A surface Al atom (bonded to 3 O, and to Br of the adsorbate; 0.5 Å above the adsorbate-free surface's top heavy atom) beside reacted HBr (split into Br (on Al) and H (on O)) on clean α-Al$_2$O$_3$(0001) (at a coverage of 0.73/nm²) was studied in PBEsol ΔSCF on r²SCAN+rVV10 geometries (remark: its lab check passed, but had no case like this; other products may be lower), where its Al 2p3/2 binding energy shift relative to the substrate peak equals 0.09 eV.